Simulation summary

KMgAs (space group Pmmn), under -3% of biaxial strain in the (100) plane (on the ordered crystal's own axes)
functional: DFT-PBE
computed maximum gap around the Fermi energy: 1.222 eV
computed occupied-unoccupied gap: 1.222 eV

B1 germanium carbide, (001) face, slab thickness = 10.8 Å
functional: DFT (r2SCAN)
work function: 4.6 eV